Computed values

La on Si's site with added H near the interface of nitrided SiO2 on the polar faces of 4H-SiC, 2.9 Å into the 4H-SiC from interface 1, the Si face, (0001), of 4H-SiC against nitrided SiO2 | HISS (remark: one site in one model; one charge is only metastable; not checked against measurements) | (-1/-2) charge transition level above the VBM of 4H-SiC: 3.69 eV